formula  system  functional  remark  result
gas-phase ion-pair formation e⁻ + Si(NH2)(NMe2)3 → Si(NMe2)3⁺ + NH2⁻ + e⁻  -  r2SCAN-D4//ωB97X-D3(BJ)  not checked against measurements  thermodynamic energy threshold E_thr at 0 K 8.88 eV
gaseous LuBr2  name: lutetium dibromide  PBE0-D3(BJ)//ωB97X-D3(BJ)  not checked against measurements  IP_vert 7.07 eV; adiabatic ionization energy (AIE) 6.91 eV; vertical electron affinity 1.55 eV; EA_adiab 1.71 eV; VDE of the anion 1.81 eV
HfO2 with the monoclinic P21/c structure, Gd acceptors on 6.25% of the cation sublattice, O-site vacancies (1.56%) providing charge compensation  clamped to the polar phase's (001) plane at +3% biaxial strain, in its own lowest orientation, one quasi-random Hf30Gd2O63 cell  HSE06 on r2SCAN+rVV10 geometries  not checked against measurements; 4f levels left out  theoretical E_g (counting any defect levels) 5.45 eV
polar orthorhombic (Pca21) ZrO2 with Gd on 12.5% of the cation sites and compensating vacancies on 3.12% of the O sites  (111) film at +2% biaxial strain, one quasi-random Zr28Gd4O62 cell  r2SCAN+rVV10  the polar phase is strongly distorted; a more distorted form of the stress-free polar phase is lower  cell volume per cation 35.65 Å^3; mean polar shift of the anions from ideal fluorite positions 0.207 Å; σ_in-plane, mean (+ tensile, − compressive) 5.5 GPa